PET-OMat-S (machine-learned potential) predicts that Au2 Cu2 In3 Sn1 (Pmm2, No. 25) has a formation energy per atom of -0.09 eV atom⁻¹.
GGA-PBEsol predicts that CsBiNb2O7 (P4/mmm) has a formation energy per atom of -2.29 eV atom⁻¹.
SevenNet-0 (machine-learned potential) predicts that Ag3 Au3 In2 Sn1 (P3m1, No. 156) has a formation energy per atom of -0.06 eV atom⁻¹.
LAK predicts that Al1 In1 N2 (Cm, No. 8) (remark: doubtful: it includes the strain energy of another functional's geometry) has a formation energy per atom of -0.80 eV atom⁻¹.